Computed values

amorphous SiO2 with 4.1 OH/nm², reaction O-H* + Ru(C6H6)(chd) → O-Ru(C6H6)(chd·H)* (Ru(C6H6)(chd) = (benzene)(1,3-cyclohexadiene)ruthenium) at a full inhibitor layer of (dimethylamino)trimethylsilane (bound by SiMe3(NMe2) + H* → SiC3H9* + C2H7N; 2.8 per nm²), A = 1.45 nm², P = 10 Pa by transition-state theory on HSE06-D3(BJ)//r2SCAN+rVV10 (remark: not checked against measurements; a spectator ligand has slipped on or left its metal; one patch of a glass that a learned potential made; the product can fall back, so it assumes a further step that takes 1 s; the slab has a lower form; with estimated vibrations) → lg(r_net / s⁻¹) per site, competing pathways excluded, T = 150 °C -45.8, lg(r_net / s⁻¹) per site, competing pathways excluded, T = 250 °C -40.0, lg(r_net / s⁻¹) per site, competing pathways excluded, T = 350 °C -36.0